DFT results

| compound | space group | system | functional | remark | calculated smallest direct gap [eV] | experiment |
|---|---|---|---|---|---|---|
| TiSiC2 | P63mc | - | GW (G₀W₀@PBEsol) | - | 1.623 | - |
| hexagonal WO3 | P6/mmm | - | DFT-PBEsol | - | 1.367 | WO3 (P21/c): smallest direct gap = 3.5 eV (direct optical gap, photoelectrochemical) |
| galena (PbS) | Fm-3m | +1.5% uniaxial strain along [001] | DFT (LDA) | doubtful: the gap is so narrow that the bands may be crossed or inverted | 0.077 | unstrained PbS (rocksalt, Fm-3m): smallest direct gap = 0.41 eV (300 K, direct) |
| InAlO3 | I4/mcm | - | DFT (LDA) | - | 0.896 | - |
| ordered Mg2HfSn0.5Si0.5N4 | P1 | - | DFT-PBE | - | 2.656 | - |
| Li2RhScO4 | P-3m1 | - | SCAN | doubtful: the cell isn't fully relaxed | 1.925 | - |
| HfCl4 | P2/c | +1% uniaxial strain along [001] | HSE06@PBE | - | 5.400 | - |
| PbCdBr4 | - | ultrathin sheet, +1% biaxial strain in its plane | WC | - | 3.412 | - |
| MgSiAs2O8 | Amm2 | - | HSE06@PBE | - | 4.286 | - |
| ordered W0.75Mo0.25O3 | I4mm | -0.8% uniaxial strain along [110] | HSE06@PBE | - | 1.996 | - |
| ordered BiIn0.5Ga0.5O3 | P-6m2 | - | GW (G₀W₀@PBE) | - | 2.633 | - |
| La2BiAlO6 | P-6m2 | - | DFT-PBE | - | 2.872 | - |
| Ti2Si3C5 | P3m1 | +0.8% uniaxial strain along [1-100] | DFT-PBE | - | 1.147 | - |
| BiSbS3 | - | ultrathin sheet | HSE06@PBE | - | 1.738 | - |
| GeSiS4 | I-4 | - | LDA (VWN) | - | 2.340 | - |
| cubic Na3SbSe4 | - | +2.4% biaxial strain in the (001) plane, other dimensions held | GW (G₀W₀@PBE) | - | 2.190 | - |